Ca<sub>2</sub>MnAl<sub>3</sub> (#194)
functional: r²SCAN
density: 2.84 g/cm³
energy above competing phases: -24 meV/atom
cohesive energy: 3.35 eV/atom
states at Fermi level: 0.36 per eV per atom